Calculated properties

Within HSE06-D3(BJ)//r²SCAN+rVV10, the reaction C6H11O* + H* → C6H12O at a full inhibitor layer of 3-hexyne (bound by hexyne + H* → C6H11*; 3.0 per nm²) on hydroxylated m-ZrO2(-111) with 4.5 bridging OH/nm² (surface cell area 1.33 nm²) (remark: r2SCAN+rVV10 missed its lab check on layers' densities and losses) is found to have an activation barrier of 1.29 eV, a reaction energy (to the adsorbed products) of 1.09 eV, a reaction energy (to the separated products) of 2.32 eV and a desorption energy of the gaseous product of 1.23 eV. The reaction SnH4(g) → SnH3* + H* (dissociative adsorption; SnH3 goes to the Si adatom and H to the Si rest atom) at an adatom and the nearest rest atom (bare Si and bare Si) on clean Si(111)-2×2 with adatoms (1.54 nm² cell) was studied in r²SCAN+rVV10 (remark: not checked against measurements; other bonds change too; the product isn't quite the equation's), where its reaction energy (from the separated reactants to the product) equals -1.22 eV. anatase TiO2 with 1 Hf for Ti in 8 formula units ((001) film at 0% biaxial strain, space group P-42m, the ideal anatase cell's axes a ≤ b) was studied in DFT-LDA (remark: the same calculation in r2SCAN+rVV10 missed its lab check; r2SCAN+rVV10 missed a lab check of how strain shifts anatase's soft mode), where its soft-mode frequency along a equals 109 cm-1, its soft-mode frequency along b equals 109 cm-1, its soft-mode frequency along c equals 308 cm-1, its soft-mode share of the ionic permittivity along a equals 0.18, its soft-mode share of the ionic permittivity along b equals 0.18 and its soft-mode share of the ionic permittivity along c equals 0.39. Within transition-state theory on r²SCAN+rVV10, the reaction CoCp(CO)2 → Co(C5H5)(CO)* + CO* (CoCp(CO)2 = dicarbonyl(cyclopentadienyl)cobalt) at a full inhibitor layer of aniline (bound by aniline → C6H6N* + ½ H2; 1.9 per nm²), less one molecule per cell, on bare ruthenium(0001) (1.57 nm² surface unit cell, gas-phase pressure of 10 Pa) (remark: not checked against measurements; with estimated vibrations) is found to have a Arrhenius activation energy of the reaction from the adsorbed state (250 °C) of 0.63 eV, a log10 of the prefactor of the reaction from the adsorbed state in s⁻¹ (250 °C) of 13.1, a log10 of the rate constant of the reaction from the adsorbed state in s⁻¹ (250 °C) of 7.0, a log10 of the reverse rate constant in s⁻¹ (250 °C) of 3.9 and a log10 of the forward rate per site in s⁻¹, ignoring the reverse reaction (250 °C) of 4.2. Within DFT-LDA, wurtzite Al0.67Sc0.33N doped with O (12.5% of anion sites), charge-compensated by cation vacancies (4.17% of cation sites) (no applied stress, one SQS realization with cell contents Al30Sc16N42O6) (remark: not checked against measurements) is found to have a lattice constant a of 3.255 Å and a lattice constant c of 4.883 Å. CH3C(CH)NC(CH3)(O)NC(CH2)CH2(ads) on Cu(111) was studied in rev-vdW-DF2, where its shortest bond from adsorbate C to surface Cu equals 1.99 Å, its shortest bond from adsorbate N to surface Cu equals 1.94 Å, its shortest bond from adsorbate O to surface Cu equals 2.00 Å, its longest C-C bond length within the adsorbate equals 1.53 Å, its longest C-N bond length within the adsorbate equals 1.48 Å and its C-O bond length within the adsorbate equals 1.42 Å. The reaction Ru(dmbd)(CO)3 → Ru(dmbd)(CO)2* + CO (Ru(dmbd)(CO)3 = tricarbonyl(2,3-dimethylbutadiene)ruthenium) at a full inhibitor layer of acetic acid (bound by AcOH + OH* → C2H3O2* + H2O; 0.7 per nm²) on methylated amorphous SiO2 as a model for SiOCH, with 2.8 Si–CH3 nm⁻² and 1.4 OH nm⁻² (1.45 nm² surface unit cell, gas-phase pressure of 10 Pa) was studied in transition-state theory on HSE06-D3(BJ)//r²SCAN+rVV10 (remark: not checked against measurements; an unconfirmed saddle; one patch of a glass that a learned potential made; the slab may have a lower form; with estimated vibrations), where its Arrhenius activation energy of the reaction from the adsorbed state (250 °C) equals 1.69 eV, its log10 of the rate constant of the reaction from the adsorbed state in s⁻¹ (250 °C) equals -3.3, its log10 of the reverse rate constant in s⁻¹ (250 °C) equals 10.5 and its log10 of the reaction probability per collision (250 °C) equals -16.3. The V_O–V_O complex in disilicon dinitride oxide (Si2N2O) (#36) (charge -1, spin 1/2, about Cs symmetry, nucleus: Si with 3 N at 1.76 to 1.83 Å and 1 Si at 2.44 Å, with the most spin, mean of 2 alike) was studied in PBEsol on HSE06 geometries (remark: the isotropic part lacks core polarization), where its isotropic ²⁹Si hyperfine coupling a equals 0.42 MHz and its axial ²⁹Si hyperfine coupling b (A∥ = a + 2b) equals -10.2 MHz.